* Na2GeS3 (space group Aea2): G0W0 from r2SCAN (with r2SCAN's spin-orbit coupling added) theoretical direct QP gap (G₀W₀+SOC) 4.44 eV, theoretical energy difference between the lowest direct and fundamental quasiparticle gaps (G₀W₀ including spin–orbit coupling) 0.00 eV